With r²SCAN, we obtain for AlCuCsF₆ (Imma, no. 74) a mean atomic volume of 14.3 Å³/atom.

With r²SCAN, we obtain for CuRhLa₂ (Amm2, no. 38) a D(E_F) of 0.69 per eV per atom.

Calculations on C16H18Br2N2NiO2S4 (P-1) with r2SCAN+rVV10 yield a N–Ni nearest-neighbor distance of 2.08 Å.

Calculations on Ag₂YLa₂ (P2₁/m, no. 11) with r²SCAN yield a number of electrons in occupied 5d states per La atom of 2.4, a centroid of the occupied La 5d PDOS (E_F = 0) of -1.13 eV, a number of electrons in occupied 4f states per La atom of 0.1, a centroid of the occupied La 4f PDOS (E_F = 0) of -0.95 eV, a number of electrons in occupied 4d states per Y atom of 2.0 and a centroid of the occupied Y 4d PDOS (E_F = 0) of -1.48 eV.

With r2SCAN+rVV10, we obtain for Np₂URb₃S₆ (C2/m, no. 12) a conduction-band density-of-states effective mass of 0.61 m_e, a N_C (300 K) of 1.2e+19 cm^-3, a separation between the lowest conduction band and the next one of the same spin of 0.39 eV, an energy of the opposite-spin conduction band minimum above the CBM of 0.48 eV, a hole mass of 2.9 m_e and a DOS effective mass m*_DOS (holes) of 5.6 m_e.

Calculations on MgGeSiO₅ (C2/c, no. 15) with r²SCAN yield a formation energy per atom of -2.56 eV/atom.

Calculations on MgP₄ (magnesium tetraphosphide) (P2₁/c, no. 14) with r²SCAN yield a valence-band separation E_v1 − E_v2 of 0.50 eV.

With r²SCAN, we obtain for Ga₃W₂Sc₄C₃ (C2/c, no. 15) a number of electrons in occupied 4p states per Ga atom of 2.3, a centroid of the occupied Ga 4p PDOS (E_F = 0) of -2.67 eV, a number of electrons in occupied 2p states per C atom of 3.3 and a centroid of the occupied C 2p PDOS (E_F = 0) of -3.70 eV.

Calculations on Ca2ZnAl2 (C2/m) with r²SCAN yield an imaginary part of the interband dielectric function at 3 eV of 9.5 and an imaginary part of the interband dielectric function at 5 eV of 4.5.

Calculations on Ag2MnSnS4 (I-42m) with r²SCAN yield a magnetic moment per atom of 0.00 μB/atom.

Calculations on AlGa₂MgSr (I4̄m2, no. 119) with r²SCAN yield a real part of the dielectric constant at a wavelength of 633 nm of 1.4 and an ε″(633 nm) of 27.

Calculations on Bi₂La₆Te₃Se (C2/m, no. 12) with r2SCAN+rVV10 yield a mean atomic volume of 33.7 Å³/atom.

With r²SCAN, we obtain for Pr₅Si₃N₉ (Cmce, no. 64) a m_e* of 1.50 m_e.

With r²SCAN, we obtain for HgRbFr₂F₆ (Fm3̄m, no. 225) an E_hull of 0.0 meV atom⁻¹, a density ρ of 6.27 g cm⁻³ and a ΔH_f (incl. SOC) of -2.315 eV/atom.

With r²SCAN, we obtain for InIr₅Y₂B₂ (P4/mbm, no. 127) an average interband ε₂ between 800 and 2500 nm of 26.

Calculations on BiPd₅Mg₂ (I4/mmm, no. 139) with r²SCAN yield a Mg–Pd nearest-neighbor distance of 2.69 Å, a Pd–Bi nearest-neighbor distance of 2.92 Å and a distance between nearest palladium atoms of 2.92 Å.

With r2SCAN+rVV10, we obtain for Rb2PbMgCl6 (Fm-3m) a formation energy per atom of -2.02 eV/atom.

Calculations on AlGaCa (P4/nmm, no. 129) with r²SCAN yield a L* (CIELAB colour) of 81, a CIELAB a* of -1, a CIELAB yellow-blue coordinate b* of -3 and a C* of 3.

Calculations on AlCu₂BiSe₄ (I4̄2m, no. 121) with r2SCAN+rVV10 yield a m_e* of 0.67 m_e.

With r²SCAN, we obtain for BiRh2Se2 (P21/m) an average partial charge on bismuth by Bader partitioning of 0.50 e, an average partial charge on rhodium by Bader partitioning of -0.03 e and an average partial charge on selenium by Bader partitioning of -0.22 e.

Calculations on LuNa₃Si₂O₇ (P6₃/m, no. 176) with r2SCAN+SOC yield a VB spin splitting of 0.00 meV, a valence-band spin-splitting coefficient α of 0.00 eV Å, a spin-splitting energy ΔE (CB) of 0.00 meV and a conduction band spin splitting parameter α_c of 0.00 eV Å.

With r²SCAN, we obtain for PdNi₃La₂Si₄ (P4̄m2, no. 115) an imaginary part of the interband dielectric function at 0.5 eV of 54, an imaginary part of the interband dielectric function at 0.75 eV of 38, an imaginary part of the interband dielectric function at 1 eV of 25, an imaginary part of the interband dielectric function at 1.25 eV of 21, an imaginary part of the interband dielectric function at 1.5 eV of 16 and an imaginary part of the interband dielectric function at 2 eV of 13.

With r²SCAN, we obtain for NaTl2AgF6 (R3) an average Bader volume per Na atom of 8.4 Å³, an average Bader volume per Tl atom of 22.4 Å³, an average Bader volume per Ag atom of 20.3 Å³ and an average Bader volume per F atom of 16.0 Å³.

With r²SCAN, we obtain for Ni₃Sr₂N₂ (Cmce, no. 64) a D(E_F) of 0.37 per eV per atom.

With r²SCAN, we obtain for InRh₄Ca₂Ge₃ (P4̄m2, no. 115) a spectral width of the indefinite-permittivity range of 0.00 eV and an average interband ε₂ between 800 and 2500 nm of 41.

With r²SCAN, we obtain for Y4AsS3 (I4/mmm) a shear modulus μ of 54.5 GPa, an elastic modulus of 137 GPa, a Poisson's ratio (μ) of 0.26, a density ρ of 4.96 g cm⁻³, a bulk modulus of 94.0 GPa and a Ranganathan–Ostoja-Starzewski anisotropy index of 1.4.

With r2SCAN+U, we obtain for cubic Mn-I boracite (Mn₃B₇O₁₃I) a bulk modulus of 159 GPa.

Calculations on TlPdY (P6̄2m, no. 189) with r²SCAN (remark: metallic, and in good metals electrons carry most of the heat) yield a Pugh's ductility index (B/G) of 3.18, a speed of longitudinal sound waves of 3.62 km/s, a transverse elastic wave velocity v_t of 1.70 km/s, a mean acoustic wave velocity of 1.92 km/s, a θ_D of 203 K and a lower limit of lattice thermal conductivity of 0.50 W/(m K).

Calculations on Zr2WAl3 (R-3m) with r²SCAN (remark: metallic, and in good metals electrons carry most of the heat) yield a Pugh's ductility index (B/G) of 1.53, a speed of longitudinal sound waves of 6.28 km/s, a transverse elastic wave velocity v_t of 3.71 km/s, a mean acoustic wave velocity of 4.11 km/s, a θ_D of 468 K and a lower limit of lattice thermal conductivity of 1.1 W/(m K).

Calculations on In₂IrY₆ (Amm2, no. 38) with r²SCAN yield an average partial charge on yttrium by Bader partitioning of 1.31 e, an average partial charge on iridium by Bader partitioning of -3.36 e and an average partial charge on indium by Bader partitioning of -2.26 e.

Calculations on Cr₂CuBa₂F₁₄ (C2/c, no. 15) with r2SCAN+U yield a Cr–F nearest-neighbor distance of 1.76 Å, a Cu–F nearest-neighbor distance of 1.84 Å and a Ba–F nearest-neighbor distance of 2.64 Å.

Calculations on NpCs₂F₇ (C2/c, no. 15) with r2SCAN+U yield a principal component of the electric field gradient at the cesium site of 3.28 ×10²¹ V/m², an asymmetry parameter η of the Cs EFG tensor of 0.95, a magnitude of e²qQ/h at the Cs site of 0.272 MHz and a highest ν_NQR(Cs) of 0.053 MHz.